β-trisilicon tetranitride (space group P6_3/m), magnesium–vacancy complex (Mg_Si–V_N), charge +1, on the N site with 3 Si at 1.73 Å, atom: Si with 3 N at 1.66 Å, 2.5 Å from the defect / PBEsol ΔSCF on r2SCAN geometries (remark: such values missed their lab check; the frozen core may make Si's shifts 10 to 20% too large) / ΔE_B(Si 2p) relative to the perfect crystal: 1.30 eV
the gas-phase dissociative electron attachment e⁻ + BEt2Cl → BEt2 + Cl⁻ / B2GP-PLYP-D3(BJ)//ωB97X-D3(BJ) (remark: not checked against measurements) / thermodynamic threshold (T = 0 K): 1.79 eV
SiO2-on-silicon system with (110) substrate orientation, Si atom (bonded to 1 H at 1.46 Å and 3 O at 1.60 to 1.63 Å; 4.3 Å into the amorphous SiO2 from the interface) in a stack / r2SCAN ΔSCF on HSE06 geometries (remark: atoms' shifts narrowly missed their lab check; one small model of the interface; the frozen core made Si's shifts 12% too large in test molecules; includes this model's interface dipole) / E_B − ⟨E_B⟩ for Si 2p (average taken inside the Si layer): 3.22 eV
loss of one F atom from adsorbed WF2 to the W(110) surface, leaving WF* and F* / r2SCAN+rVV10//rev-vdW-DF2 (remark: this method puts whole depositions too far uphill) / reaction energy with each species adsorbed separately: 0.23 eV
gaseous HfCl3(NSi2H6)⁺, doublet, cation of: trichloro(disilylamido)hafnium / ωB97X-D3(BJ) / Hirshfeld charge of the hafnium atom: 0.77 e / Hirshfeld atomic charge of each Cl: -0.09 e / Hirshfeld charge on the disilylamido ligand: 0.51 e / Hf Hirshfeld spin population: 0.03 / integrated spin density on each Cl atom (Hirshfeld partitioning): 0.02 / Hirshfeld spin population on the disilylamido ligand: 0.93
InGaZnO4 (indium gallium zinc oxide) (space group P2/m), sulfur-for-oxygen substitution, Ga and Zn ordered in rows, charge +3, spin 1/2, on the O site with 3 In and 1 Zn at a mean 2.12 Å, about C1 symmetry, nucleus: S with 1 O at 1.63 Å, 1 Zn at 2.37 Å and 1 In at 2.49 Å, part of the defect and with the most spin / HSE (remark: this charge is never the stable one; the isotropic part lacks core polarization) / isotropic hyperfine parameter a for ³³S: 77.4 MHz / ³³S axial hyperfine coupling constant b (where A∥ = a + 2b): 54.8 MHz
Na–I pair (neutral atoms, isolated), most stable electronic state found, E = 0 for the dissociated atoms / scalar-relativistic CCSD(T) (remark: not checked against measurements) / pair potential V(r) at r = 1.2 Å: 43.54 eV / pair potential V(r) at r = 1.3 Å: 29.81 eV / pair potential V(r) at r = 1.4 Å: 20.65 eV / pair potential V(r) at r = 1.5 Å: 14.21 eV / pair potential V(r) at r = 1.6 Å: 9.461 eV / pair potential V(r) at r = 1.8 Å: 3.205 eV
tetragonal (P42/nmc) HfO2:Gd with Gd at a cation-site fraction of 6.25% and compensating V_O at an O-site fraction of 1.56%, +3% biaxial strain relative to the polar phase's (001) plane, lowest-energy orientation for this phase, one Hf30Gd2O63 SQS cell / DFT-LDA (remark: the same calculation in r2SCAN+rVV10 missed its lab check; the tetragonal cell is distorted, and is tetragonal only on average) / direction-averaged clamped-strain static permittivity: 25.7 / static ε^S_33 in the film frame, with the fourfold axis in the film plane: 26.2 / lowest principal low-frequency permittivity at constant strain, electronic plus ionic: 17.8 / intermediate principal clamped static permittivity ε^S: 26.1 / largest principal static relative permittivity ε^S: 33.2